Cu3TaTe4 (P-43m), temperature: 300 by Boltzmann equation in r2SCAN → lattice thermal conductivity (κ_xx + κ_yy + κ_zz)/3 at room temperature (r2SCAN, BTE) 4.43 W/(m K), minimum principal component of κ_ph(300 K) from the BTE at the r²SCAN level 4.43 W/(m K), ratio of κ_L in the most conductive direction to that in the least conductive at room temperature (Boltzmann transport, r²SCAN) 1.00, mean fractional phonon linewidth ⟨Γ/ω⟩ at room temperature from r²SCAN 1.3 %, relative coherence contribution to the lattice thermal conductivity at room temperature (BTE, r2SCAN) 0.98 %
Bi2ScS4Br (P2_1/m), temperature: 300 by Boltzmann equation in r2SCAN+rVV10 → lattice thermal conductivity (κ_xx + κ_yy + κ_zz)/3 at room temperature (r2SCAN, BTE) 1.27 W/(m K), mean phonon Γ/ω (r2SCAN+vdW, 300 K) 2.6 %, wave-like tunneling fraction of the lattice thermal conductivity at room temperature from r2SCAN with van der Waals corrections 15.9 %
SrCaP2 (P-62m), temperature: 300, grain: 20 by Boltzmann equation in r2SCAN → lattice thermal conductivity (κ_xx + κ_yy + κ_zz)/3 at room temperature (r2SCAN, BTE) 3.59 W/(m K), minimum principal component of κ_ph(300 K) from the BTE at the r²SCAN level 3.53 W/(m K), ratio of κ_L in the most conductive direction to that in the least conductive at room temperature (Boltzmann transport, r²SCAN) 1.05, average frequency-normalised phonon linewidth at room temperature (Boltzmann transport, r2SCAN) 2.00 %, relative coherence contribution to the lattice thermal conductivity at room temperature (BTE, r2SCAN) 6.00 %, isotropically averaged lattice contribution to the thermal conductivity for a crystallite size of 20 nm at room temperature (DFT, r2SCAN) 1.54 W/(m K)
TlY5Te5 (Cm), temperature: 300 by Boltzmann equation in r2SCAN (remark: without scattering by electrons; metallic, and in good metals electrons carry most of the heat; the lattice part leaves out scattering by electrons, so may be too high) → lattice thermal conductivity (κ_xx + κ_yy + κ_zz)/3 at room temperature (r2SCAN, BTE) 3.49 W/(m K), minimum principal component of κ_ph(300 K) from the BTE at the r²SCAN level 2.38 W/(m K), ratio of κ_L in the most conductive direction to that in the least conductive at room temperature (Boltzmann transport, r²SCAN) 1.82
ZnGa4Sb4Te (R3m), temperature: 300, grain: 20 by Boltzmann equation in r2SCAN+rVV10 → lattice thermal conductivity (κ_xx + κ_yy + κ_zz)/3 at room temperature (r2SCAN, BTE) 17.91 W/(m K), minimum principal component of κ_ph(300 K) from the BTE at the r²SCAN level 15.39 W/(m K), ratio of κ_L in the most conductive direction to that in the least conductive at room temperature (Boltzmann transport, r²SCAN) 1.25, average frequency-normalised phonon linewidth at room temperature (Boltzmann transport, r2SCAN) 0.60 %, relative coherence contribution to the lattice thermal conductivity at room temperature (BTE, r2SCAN) 0.66 %, average lattice thermal conductivity at room temperature for a grain size of 20 nm (r2SCAN+rVV10) 3.41 W/(m K)
Ge2Te3 (C2/c), temperature: 300 by Boltzmann equation in r2SCAN+rVV10 (remark: relaxed again to a volume 9% smaller than its try's) → lattice thermal conductivity (κ_xx + κ_yy + κ_zz)/3 at room temperature (r2SCAN, BTE) 0.57 W/(m K), κ_lat along the lowest-conductivity axis (T = 300 K, r²SCAN) 0.39 W/(m K), lattice thermal conductivity anisotropy κ_max/κ_min at room temperature (r2SCAN) 1.8, mean fractional phonon linewidth ⟨Γ/ω⟩ at room temperature from r²SCAN 2.1 %, relative coherence contribution to the lattice thermal conductivity at room temperature (BTE, r2SCAN) 12.61 %
ZnAl2GeN4 (Pmn2_1), temperature: 300 by Boltzmann equation in r2SCAN → lattice thermal conductivity (κ_xx + κ_yy + κ_zz)/3 at room temperature (r2SCAN, BTE) 71.15 W/(m K), κ_lat along the lowest-conductivity axis (T = 300 K, r²SCAN) 64.16 W/(m K), ratio of κ_L in the most conductive direction to that in the least conductive at room temperature (Boltzmann transport, r²SCAN) 1.17, average frequency-normalised phonon linewidth at room temperature (Boltzmann transport, r2SCAN) 0.44 %, relative coherence contribution to the lattice thermal conductivity at room temperature (BTE, r2SCAN) 0.23 %
Zn3In2Te6 (C2), temperature: 300 by Boltzmann equation in r2SCAN+rVV10 → lattice thermal conductivity (κ_xx + κ_yy + κ_zz)/3 at room temperature (r2SCAN, BTE) 4.10 W/(m K), minimum principal component of κ_ph(300 K) from the BTE at the r²SCAN level 3.32 W/(m K), ratio of κ_L in the most conductive direction to that in the least conductive at room temperature (Boltzmann transport, r²SCAN) 1.40, average frequency-normalised phonon linewidth at room temperature (Boltzmann transport, r2SCAN) 1.05 %, relative coherence contribution to the lattice thermal conductivity at room temperature (BTE, r2SCAN) 1.92 %
GdInO3 (Pnma), temperature: 300 by Boltzmann equation in r2SCAN (remark: without scattering by spins) → lattice thermal conductivity (κ_xx + κ_yy + κ_zz)/3 at room temperature (r2SCAN, BTE) 1.90 W/(m K), κ_lat along the lowest-conductivity axis (T = 300 K, r²SCAN) 1.69 W/(m K), ratio of κ_L in the most conductive direction to that in the least conductive at room temperature (Boltzmann transport, r²SCAN) 1.21
Cu2BeSiTe4 (I-4), temperature: 300, grain: 20 by Boltzmann equation in r2SCAN+rVV10 → lattice thermal conductivity (κ_xx + κ_yy + κ_zz)/3 at room temperature (r2SCAN, BTE) 12.51 W/(m K), minimum principal component of κ_ph(300 K) from the BTE at the r²SCAN level 12.34 W/(m K), ratio of κ_L in the most conductive direction to that in the least conductive at room temperature (Boltzmann transport, r²SCAN) 1.02, average frequency-normalised phonon linewidth at room temperature (Boltzmann transport, r2SCAN) 0.87 %, relative coherence contribution to the lattice thermal conductivity at room temperature (BTE, r2SCAN) 0.42 %, average lattice thermal conductivity at room temperature for a grain size of 20 nm (r2SCAN+rVV10) 2.27 W/(m K)
AgZnInTe3 (Cc), temperature: 300 by Boltzmann equation in r2SCAN+rVV10 → lattice thermal conductivity (κ_xx + κ_yy + κ_zz)/3 at room temperature (r2SCAN, BTE) 2.15 W/(m K), minimum principal component of κ_ph(300 K) from the BTE at the r²SCAN level 2.04 W/(m K), ratio of κ_L in the most conductive direction to that in the least conductive at room temperature (Boltzmann transport, r²SCAN) 1.15, mean phonon Γ/ω (r2SCAN+vdW, 300 K) 2.7 %, wave-like tunneling fraction of the lattice thermal conductivity at room temperature from r2SCAN with van der Waals corrections 4.58 %
MgBe2Se3 (Cmc2_1), temperature: 300 by Boltzmann equation in r2SCAN → lattice thermal conductivity (κ_xx + κ_yy + κ_zz)/3 at room temperature (r2SCAN, BTE) 19.82 W/(m K), κ_lat along the lowest-conductivity axis (T = 300 K, r²SCAN) 18.4 W/(m K), ratio of κ_L in the most conductive direction to that in the least conductive at room temperature (Boltzmann transport, r²SCAN) 1.13, average frequency-normalised phonon linewidth at room temperature (Boltzmann transport, r2SCAN) 0.60 %, relative coherence contribution to the lattice thermal conductivity at room temperature (BTE, r2SCAN) 0.65 %
Sc2SiTe (I4_1/amd), temperature: 300 by Boltzmann equation in r2SCAN (remark: without scattering by electrons; metallic, and in good metals electrons carry most of the heat; the lattice part leaves out scattering by electrons, so may be too high) → lattice thermal conductivity (κ_xx + κ_yy + κ_zz)/3 at room temperature (r2SCAN, BTE) 10.69 W/(m K), minimum principal component of κ_ph(300 K) from the BTE at the r²SCAN level 7.28 W/(m K), ratio of κ_L in the most conductive direction to that in the least conductive at room temperature (Boltzmann transport, r²SCAN) 1.70
BiScS3 (Pnma), temperature: 300 by Boltzmann equation in r2SCAN+rVV10 → lattice thermal conductivity (κ_xx + κ_yy + κ_zz)/3 at room temperature (r2SCAN, BTE) 2.87 W/(m K), minimum principal component of κ_ph(300 K) from the BTE at the r²SCAN level 1.35 W/(m K), ratio of κ_L in the most conductive direction to that in the least conductive at room temperature (Boltzmann transport, r²SCAN) 4.12, average frequency-normalised phonon linewidth at room temperature (Boltzmann transport, r2SCAN) 1.90 %, relative coherence contribution to the lattice thermal conductivity at room temperature (BTE, r2SCAN) 7.21 %
Mg2GeSiN4 (Pc), temperature: 300 by Boltzmann equation in r2SCAN → lattice thermal conductivity (κ_xx + κ_yy + κ_zz)/3 at room temperature (r2SCAN, BTE) 55.90 W/(m K), minimum principal component of κ_ph(300 K) from the BTE at the r²SCAN level 51.75 W/(m K), ratio of κ_L in the most conductive direction to that in the least conductive at room temperature (Boltzmann transport, r²SCAN) 1.13, average frequency-normalised phonon linewidth at room temperature (Boltzmann transport, r2SCAN) 0.42 %, relative coherence contribution to the lattice thermal conductivity at room temperature (BTE, r2SCAN) 0.35 %
MgHgTe2 (I-42d), temperature: 300 by Boltzmann equation in r2SCAN → lattice thermal conductivity (κ_xx + κ_yy + κ_zz)/3 at room temperature (r2SCAN, BTE) 0.81 W/(m K), minimum principal component of κ_ph(300 K) from the BTE at the r²SCAN level 0.80 W/(m K), ratio of κ_L in the most conductive direction to that in the least conductive at room temperature (Boltzmann transport, r²SCAN) 1.03, average frequency-normalised phonon linewidth at room temperature (Boltzmann transport, r2SCAN) 4.43 %, relative coherence contribution to the lattice thermal conductivity at room temperature (BTE, r2SCAN) 10.26 %
Zn5SeS4 (I-4), temperature: 300 by Boltzmann equation in r2SCAN → lattice thermal conductivity (κ_xx + κ_yy + κ_zz)/3 at room temperature (r2SCAN, BTE) 23.14 W/(m K), minimum principal component of κ_ph(300 K) from the BTE at the r²SCAN level 21.85 W/(m K), ratio of κ_L in the most conductive direction to that in the least conductive at room temperature (Boltzmann transport, r²SCAN) 1.09, average frequency-normalised phonon linewidth at room temperature (Boltzmann transport, r2SCAN) 1.55 %, relative coherence contribution to the lattice thermal conductivity at room temperature (BTE, r2SCAN) 0.76 %
Mg3TeSe2 (Cmc21), temperature: 300 by Boltzmann equation in r2SCAN → lattice thermal conductivity (κ_xx + κ_yy + κ_zz)/3 at room temperature (r2SCAN, BTE) 9.57 W/(m K), κ_lat along the lowest-conductivity axis (T = 300 K, r²SCAN) 8.50 W/(m K), ratio of κ_L in the most conductive direction to that in the least conductive at room temperature (Boltzmann transport, r²SCAN) 1.29, average frequency-normalised phonon linewidth at room temperature (Boltzmann transport, r2SCAN) 0.77 %, relative coherence contribution to the lattice thermal conductivity at room temperature (BTE, r2SCAN) 1.02 %
NiVO4 (C2/c), temperature: 300 by Boltzmann equation in r2SCAN (remark: without scattering by spins) → lattice thermal conductivity (κ_xx + κ_yy + κ_zz)/3 at room temperature (r2SCAN, BTE) 11.74 W/(m K), κ_lat along the lowest-conductivity axis (T = 300 K, r²SCAN) 8.65 W/(m K), lattice thermal conductivity anisotropy κ_max/κ_min at room temperature (r2SCAN) 1.75
CdInPSe (R3m), temperature: 300, grain: 50 by Boltzmann equation in r2SCAN → lattice thermal conductivity (κ_xx + κ_yy + κ_zz)/3 at room temperature (r2SCAN, BTE) 10.68 W/(m K), minimum principal component of κ_ph(300 K) from the BTE at the r²SCAN level 9.89 W/(m K), ratio of κ_L in the most conductive direction to that in the least conductive at room temperature (Boltzmann transport, r²SCAN) 1.12, average frequency-normalised phonon linewidth at room temperature (Boltzmann transport, r2SCAN) 1.43 %, relative coherence contribution to the lattice thermal conductivity at room temperature (BTE, r2SCAN) 0.47 %, isotropically averaged lattice contribution to the thermal conductivity at room temperature for a crystallite size of 50 nm (Boltzmann equation, r2SCAN functional) 3.52 W/(m K)
Al2Si2O7 (C2/c), temperature: 300, grain: 1000 by Boltzmann equation in r2SCAN → lattice thermal conductivity (κ_xx + κ_yy + κ_zz)/3 at room temperature (r2SCAN, BTE) 21.39 W/(m K), minimum principal component of κ_ph(300 K) from the BTE at the r²SCAN level 19.45 W/(m K), ratio of κ_L in the most conductive direction to that in the least conductive at room temperature (Boltzmann transport, r²SCAN) 1.20, average frequency-normalised phonon linewidth at room temperature (Boltzmann transport, r2SCAN) 0.75 %, relative coherence contribution to the lattice thermal conductivity at room temperature (BTE, r2SCAN) 2.55 %, isotropically averaged lattice contribution to the thermal conductivity at room temperature for a crystallite size of 1000 nm (Boltzmann equation, r2SCAN functional) 17.75 W/(m K)
Li2Ni3F8 (P4_332), temperature: 300 by Boltzmann equation in r2SCAN (remark: without scattering by spins) → lattice thermal conductivity (κ_xx + κ_yy + κ_zz)/3 at room temperature (r2SCAN, BTE) 5.18 W/(m K), κ_lat along the lowest-conductivity axis (T = 300 K, r²SCAN) 5.18 W/(m K), lattice thermal conductivity anisotropy κ_max/κ_min at room temperature (r2SCAN) 1
LiMg2GaSe4 (Pmn2_1), temperature: 300 by Boltzmann equation in r2SCAN+rVV10 → lattice thermal conductivity (κ_xx + κ_yy + κ_zz)/3 at room temperature (r2SCAN, BTE) 7.25 W/(m K), minimum principal component of κ_ph(300 K) from the BTE at the r²SCAN level 6.49 W/(m K), ratio of κ_L in the most conductive direction to that in the least conductive at room temperature (Boltzmann transport, r²SCAN) 1.24, average frequency-normalised phonon linewidth at room temperature (Boltzmann transport, r2SCAN) 0.89 %, relative coherence contribution to the lattice thermal conductivity at room temperature (BTE, r2SCAN) 1.52 %
ScGe3Te6 (P2_1/m) by Boltzmann equation in r2SCAN+rVV10 (remark: without scattering by electrons; metallic, and in good metals electrons carry most of the heat; the lattice part leaves out scattering by electrons, so may be too high) → lattice thermal conductivity (κ_xx + κ_yy + κ_zz)/3 at room temperature (r2SCAN, BTE) 0.82 W/(m K)
orthorhombic SiSe2, temperature: 300, grain: 1 by Boltzmann equation in r2SCAN+rVV10 → lattice thermal conductivity (κ_xx + κ_yy + κ_zz)/3 at room temperature (r2SCAN, BTE) 5.53 W/(m K), minimum principal component of κ_ph(300 K) from the BTE at the r²SCAN level 0.71 W/(m K), ratio of κ_L in the most conductive direction to that in the least conductive at room temperature (Boltzmann transport, r²SCAN) 21.36, average frequency-normalised phonon linewidth at room temperature (Boltzmann transport, r2SCAN) 1.75 %, relative coherence contribution to the lattice thermal conductivity at room temperature (BTE, r2SCAN) 2.45 %, isotropically averaged lattice contribution to the thermal conductivity at room temperature for a crystallite size of 1 nm (Boltzmann equation, r2SCAN functional) 0.514 W/(m K)
PbTi2O6 (P-31m), temperature: 300 by Boltzmann equation in r2SCAN → lattice thermal conductivity (κ_xx + κ_yy + κ_zz)/3 at room temperature (r2SCAN, BTE) 6.96 W/(m K), κ_lat along the lowest-conductivity axis (T = 300 K, r²SCAN) 6.55 W/(m K), lattice thermal conductivity anisotropy κ_max/κ_min at room temperature (r2SCAN) 1.09, mean fractional phonon linewidth ⟨Γ/ω⟩ at room temperature from r²SCAN 4.4 %, relative coherence contribution to the lattice thermal conductivity at room temperature (BTE, r2SCAN) 7.94 %
Y4Zr3O12 (P1), temperature: 300 by Boltzmann equation in r2SCAN → lattice thermal conductivity (κ_xx + κ_yy + κ_zz)/3 at room temperature (r2SCAN, BTE) 3.20 W/(m K), minimum principal component of κ_ph(300 K) from the BTE at the r²SCAN level 2.79 W/(m K), ratio of κ_L in the most conductive direction to that in the least conductive at room temperature (Boltzmann transport, r²SCAN) 1.32, mean fractional phonon linewidth ⟨Γ/ω⟩ at room temperature from r²SCAN 3.1 %, relative coherence contribution to the lattice thermal conductivity at room temperature (BTE, r2SCAN) 20.70 %
Zn2TeS (I-42d), temperature: 300 by Boltzmann equation in r2SCAN → lattice thermal conductivity (κ_xx + κ_yy + κ_zz)/3 at room temperature (r2SCAN, BTE) 14.31 W/(m K), κ_lat along the lowest-conductivity axis (T = 300 K, r²SCAN) 14.2 W/(m K), ratio of κ_L in the most conductive direction to that in the least conductive at room temperature (Boltzmann transport, r²SCAN) 1.02, average frequency-normalised phonon linewidth at room temperature (Boltzmann transport, r2SCAN) 1.53 %, relative coherence contribution to the lattice thermal conductivity at room temperature (BTE, r2SCAN) 0.95 %
ScTe5 (P-1), temperature: 300, grain: 50 by Boltzmann equation in r2SCAN → lattice thermal conductivity (κ_xx + κ_yy + κ_zz)/3 at room temperature (r2SCAN, BTE) 0.51 W/(m K), minimum principal component of κ_ph(300 K) from the BTE at the r²SCAN level 0.37 W/(m K), ratio of κ_L in the most conductive direction to that in the least conductive at room temperature (Boltzmann transport, r²SCAN) 2.01, average frequency-normalised phonon linewidth at room temperature (Boltzmann transport, r2SCAN) 4.17 %, relative coherence contribution to the lattice thermal conductivity at room temperature (BTE, r2SCAN) 20.53 %, isotropically averaged lattice contribution to the thermal conductivity for a crystallite size of 50 nm at room temperature (DFT, r2SCAN) 0.4 W/(m K)
Mg2SbN3 (C2/m), temperature: 300 by Boltzmann equation in r2SCAN → lattice thermal conductivity (κ_xx + κ_yy + κ_zz)/3 at room temperature (r2SCAN, BTE) 14.10 W/(m K), minimum principal component of κ_ph(300 K) from the BTE at the r²SCAN level 12.90 W/(m K), ratio of κ_L in the most conductive direction to that in the least conductive at room temperature (Boltzmann transport, r²SCAN) 1.15, average frequency-normalised phonon linewidth at room temperature (Boltzmann transport, r2SCAN) 1.44 %
RbCuHfTe3 (Pnma), temperature: 300, grain: 20 by Boltzmann equation in r2SCAN → lattice thermal conductivity (κ_xx + κ_yy + κ_zz)/3 at room temperature (r2SCAN, BTE) 0.99 W/(m K), minimum principal component of κ_ph(300 K) from the BTE at the r²SCAN level 0.33 W/(m K), ratio of κ_L in the most conductive direction to that in the least conductive at room temperature (Boltzmann transport, r²SCAN) 5.34, average frequency-normalised phonon linewidth at room temperature (Boltzmann transport, r2SCAN) 3.15 %, relative coherence contribution to the lattice thermal conductivity at room temperature (BTE, r2SCAN) 12.14 %, isotropically averaged lattice contribution to the thermal conductivity for a crystallite size of 20 nm at room temperature (DFT, r2SCAN) 0.655 W/(m K)
ZnGeAsP (Cc), temperature: 300 by Boltzmann equation in r2SCAN → lattice thermal conductivity (κ_xx + κ_yy + κ_zz)/3 at room temperature (r2SCAN, BTE) 22.19 W/(m K), minimum principal component of κ_ph(300 K) from the BTE at the r²SCAN level 20.89 W/(m K), ratio of κ_L in the most conductive direction to that in the least conductive at room temperature (Boltzmann transport, r²SCAN) 1.13, mean fractional phonon linewidth ⟨Γ/ω⟩ at room temperature from r²SCAN 0.7 %, relative coherence contribution to the lattice thermal conductivity at room temperature (BTE, r2SCAN) 0.38 %